formula & symmetry & theory & remark & mixing enthalpy with respect to Imm2 W$_{2}$VSnS$_{8}$ and Imm2 Mo$_{2}$VSnS$_{8}$ [meV/atom] \\
\hline
Mo1 S8 Sn1 V1 W1 & Cm, monoclinic & LDA & doubtful: it includes the strain energy of another functional's geometry & -0.996 \\